Compound  Case  Theory  Remark  Result
Si(001)-2×1 slab with Ge as its top layer and no other adsorbates  reaction CH2CH(CH3)2* → H* + CH2C(CH3)2(g) (β-hydride elimination; the group's β H atom goes to a surface Ge atom that is two bonds from its site) at the two atoms of one dimer (Ge-CH2CH(CH3)2 and Ge-H), 2.36 nm² supercell  r²SCAN+rVV10  not checked against measurements; a state with two lone dangling bonds may have a lower, spin-polarized form  activation energy 1.34 eV; Ea,rev (from adsorbed products) 0.55 eV; effective barrier with desorption included (largest climb from any state to a later one along the reaction path) 1.78 eV
hydroxylated bixbyite In2O3(111), with 3.4 bridging OH per nm²  reaction O-H* + MgCp2 → O-Mg(C5H5)* + CpH (first ligand exchange), 1.78 nm² cell  rev-vdW-DF2//r²SCAN+rVV10  r2SCAN+rVV10 missed its lab check on barriers; a higher saddle may lie on the way; a lower path may exist  activation energy with respect to the adsorbed reactant 1.18 eV; ΔE‡ measured from the infinitely separated reactants -0.16 eV; activation energy of the reverse reaction starting from the adsorbed products 1.35 eV; overall reaction barrier, maximum energy rise from any state to a subsequent state, including product desorption 1.18 eV
InGaZnO₄ (amorphous, clean surface)  etch step NF3(g) → F (on 2 Zn) + NF2 (on 1 O) (NF3 breaking its N-F bond), 1.16 nm² surface cell  HSE06-D3(BJ)//r²SCAN+rVV10  not checked against measurements; one patch of a glass that a learned potential made  reaction barrier measured from the adsorbed initial state 0.58 eV; transition-state energy minus the sum of the isolated reactant energies 0.21 eV; backward activation energy Ea,b 2.13 eV; overall energy barrier (largest rise from any state to a later one) 0.58 eV
Si(100)-(2×1), with one F on each dimer atom  etch step (*Si)2(*SiF)SiF + Cl2(g) → (*Si)2SiClF + *SiClF (Cl2 breaking the Si-Si dimer bond), 1.18 nm² cell  RPBE//r²SCAN+rVV10  r2SCAN+rVV10 missed its lab check on barriers; a lower path may exist; for an etchant aimed at that atom, though a free one may go elsewhere  reaction barrier measured from the adsorbed initial state 0.53 eV; transition-state energy minus the sum of the isolated reactant energies 0.71 eV; overall energy barrier (largest rise from any state to a later one) 0.71 eV
bare monoclinic ZrO2(001)  etch step PF3(g) → F (on 2 Zr) + PF2 (on 1 O and 1 Zr), with the surface's Zr-O parted (PF3 breaking its P-F bond), 1.07 nm² cell  rev-vdW-DF2//r²SCAN+rVV10  not checked against measurements; the surface is metastable, as it has a lower form  reaction barrier with respect to the adsorbed reactant 0.08 eV; relative energy of the transition state, with the separated reactants as zero -0.55 eV; activation barrier in the reverse direction 2.20 eV; overall barrier (largest rise from any state to a later one) 0.08 eV
adsorbate-free Co(0001)  reaction OMe* → H2C=O* + H* (ligand's decomposition on a metal; following MeOH → OMe* + H), 0.84 nm² surface cell  r²SCAN+rVV10  -  activation barrier 0.93 eV; ΔE‡_rev 0.33 eV
4H-SiC(112̄0):H surface  reaction SiH4(g) + H* → SiH3* + H2(g) (exchange with a surface group; the molecule's Si atom gives one of its own H atoms to the leaving group, and takes the surface's) at a surface Si atom, 1.07 nm² supercell  r²SCAN+rVV10  not checked against measurements; the saddle covers only part of the step  ΔE‡ relative to the adsorbed reactants 2.35 eV; energy of the activated complex with the isolated reactants taken as zero 2.16 eV; Ea,rev (from adsorbed products) 1.99 eV; effective barrier with desorption included (largest climb from any state to a later one along the reaction path) 2.35 eV
α-cristobalite SiO2(101) with 4.9 single silanols per nm²  reaction Si-O-H* + SiH3(NiPr2) → Si-O-SiH3* + HNiPr2 (next cycle's ligand exchange; following O-H* + SiCl4 → O-SiCl3* + HCl and then O-SiCl3* + H2O → O-SiCl2(OH)* + HCl and then O-SiCl2(OH)* + H2O → O-SiCl(OH)2* + HCl and then O-SiCl(OH)2* + H2O → O-Si(OH)3* + HCl; the grafted Si is bonded to one O of the surface), 1.63 nm² cell  r²SCAN+rVV10  this method missed its lab check on barriers; a higher saddle may lie on the way; a lower path may exist; the saddle covers only part of the step  ΔE‡ relative to the adsorbed reactants 0.40 eV; energy of the activated complex with the isolated reactants taken as zero -0.50 eV; effective barrier with desorption included (largest climb from any state to a later one along the reaction path) 0.40 eV
GaN(0001), with OH on three in four of the top Ga atoms and H₂O on the rest  reaction O-H* + Si2Cl6 → O-Si(SiCl3)Cl2* + HCl (first ligand exchange; SiCl3 = trichlorosilyl), 1.05 nm² surface cell  RPBE//r²SCAN+rVV10  r2SCAN+rVV10 missed its lab check on barriers; a more strongly bound state lies off this path; other bonds change too; the polar slab has an unscreened field  activation energy with respect to the adsorbed reactant 0.07 eV
CuCl(110) surface  ligand transfer Cl* + Hhfac → hfac* + HCl, which hands hfac to a top Cu atom (originally bonded to 3 Cl), 1.60 nm² surface cell  r²SCAN+rVV10  this method missed its lab check on barriers; a lower path may exist; no saddle was found; the product has a lower form; the whole slab distorted, so it may not be the real surface  reaction barrier with respect to the adsorbed reactant 1.80 eV; overall activation energy with desorption included, taken as the largest climb from any state to a later one 1.80 eV
HfF₄(100) plus one HfF₄ unit  ligand transfer F* + Hacac → acac* + HF, which hands acac to the added Hf atom (originally bonded to 6 F), 1.52 nm² surface cell  RPBE//r²SCAN+rVV10  r2SCAN+rVV10 missed its lab check on barriers; a higher saddle may lie on the way; a lower path may exist  activation energy barrier, intermediate as reference 0.89 eV; relative energy of the transition state, with the separated reactants as zero 0.81 eV; backward barrier from an intermediate 1.41 eV
bare GaP(110) surface  etch step *GaCl2 + HCl(g) → *GaCl2-Cl + H (on 1 P), where Cl is shared with Ga (HCl splitting its H-Cl bond; once the site has reacted with 2 HCl), 1.25 nm² surface cell  HSE06-D3(BJ)//r²SCAN+rVV10  not checked against measurements  activation energy barrier, intermediate as reference 1.35 eV; relative energy of the transition state, with the separated reactants as zero -0.25 eV; backward barrier from an intermediate 1.74 eV